DFT results

With HISS, we obtain for missing O atom near the interface of a SiO2 film on Si(110) (0.7 Å into the amorphous SiO2 from interface 1, total charge 0, reaction: Si-Si + H2 → Si-H + H-Si) (remark: one path at one site in one model; may include a change elsewhere in the stack; not checked against measurements) a forward barrier of 1.57 eV, a reverse barrier of 2.75 eV and a reaction energy (final less initial state) of -1.17 eV.
Calculations on a dangling bond on an As atom bonded to one Al, one Ga and one In, near the interface of Al2O3 with As-terminated In0.5Ga0.5As(001) (1.1 Å into the In0.5Ga0.5As from interface 1, the upper As-terminated (001) face of In0.5Ga0.5As against Al2O3, total charge 0, reaction: As-H + H2O → As-OH + H2) with r²SCAN+rVV10 (remark: one path at one site in one model; an end point may not be fully relaxed; may include a change elsewhere in the stack; more than one step, with one saddle converged; not checked against measurements) yield a forward barrier of 1.78 eV.
With HISS, we obtain for an As dangling bond (backed by two Ga and one As) near the interface of Al2O3 on As-terminated GaAs(001) (1.6 Å into the GaAs from interface 2, the lower As-terminated (001) face of GaAs against Al2O3, total charge 0, reaction: As-H → H in one of that atom's back bonds) (remark: one path at one site in one model; the bonds that change differ from those named; the reactants have a lower arrangement; not checked against measurements) a forward barrier of 0.77 eV and a reaction energy (final less initial state) of -0.62 eV.
Calculations on an O vacancy near the interface of orthorhombic HfO2(100) on amorphous SiO2 (3.0 Å into the orthorhombic HfO2 from interface 1, total charge 0, reaction: among the atoms of the O vacancy + H2, a step that breaks Hf-H and forms Hf-H and Hf-H) with RPBE (remark: one path at one site in one model; a more direct path may be much lower; the start was held apart, and is no minimum; a doubtful saddle; no saddle lies above both ends; not checked against measurements) yield a forward barrier of 0.00 eV.
With HISS, we obtain for an unsaturated bond on a Ge atom bonded to three other Ge atoms, close to the interface of Al2O3 on Ge(001) (0.7 Å into the Ge from interface 1, the upper (001) face of Ge against Al2O3, total charge 0, reaction: Ge-H → H in one of that atom's back bonds) (remark: one path at one site in one model; a route with other bond changes is lower; not checked against measurements) a forward barrier of 1.28 eV and a reverse barrier of 0.56 eV.
Calculations on an O vacancy near an interface of the La-doped HfO2/SiO2 bilayer on Si(001) (0.3 Å into the amorphous SiO2 from interface 3, the second interface of SiO2 with HfO2, total charge 0, reaction: the O vacancy + H2 → 2 H on its cations) with DFT (r2SCAN) (remark: one path at one site in one model; not checked against measurements) yield a forward barrier of 0.12 eV, a reverse barrier of 1.26 eV and a reaction energy (final less initial state) of -1.14 eV.
With hybrid DFT (HSE06), we obtain for N-vacancy defect near the interface between SiO2 and GaN(1-100) (1.7 Å into the GaN from interface 1, total charge +1, reaction: the N vacancy + H2 → 2 H on its cations) (remark: one path at one site in one model; may include a change elsewhere in the stack; not checked against measurements) a forward barrier of 0.09 eV, a reverse barrier of 1.55 eV and a reaction energy (final less initial state) of -1.46 eV.
With r²SCAN+rVV10, we obtain for a Si dangling bond (backed by two Si and one Ge, a centre of the Pb family) near the interface of SiO2 on Si0.75Ge0.25(001) strained to Si (0.9 Å into the Si0.75Ge0.25 from interface 1, total charge 0, reaction: Si• + H2S → Si-SH + H) (remark: one path at one site in one model; the released atom ends up bonded, not free; not checked against measurements) a forward barrier of 0.42 eV, a reverse barrier of 0.92 eV and a reaction energy (final less initial state) of -0.50 eV.